crystal; system; functional; remark; result
a-InGaZnO4 (low density, 5.53 g/cc); "Ga atom (bonded to 4 O; 2.88 Å from the defect) at an O vacancy (charge 0; the missing O was bonded to 2 In and 1 Ga; nearest metals In at 1.9 Å, In at 2.0 Å, Ga at 2.9 Å, Zn at 3.9 Å and Zn at 4.0 Å)"; r²SCAN; "such values missed their lab check; a learned potential made the glass"; "quadrupole coupling C_Q of ⁷¹Ga 32.7 MHz; field-gradient asymmetry η 0.08"
amorphous Ga2O3; "Ga atom (bonded to 5 O; 2.91 Å from the defect) (the lower in coupling of 2 such) at an O vacancy holding two H (charge 0; as two H on metals; the missing O was bonded to 3 Ga; nearest metals Ga at 1.6 Å, Ga at 1.8 Å, Ga at 2.7 Å, Ga at 2.8 Å and Ga at 3.4 Å)"; LAK on r2SCAN geometries; "such values missed their lab check; a learned potential made the glass"; quadrupole coupling C_Q of ⁷¹Ga -12.7 MHz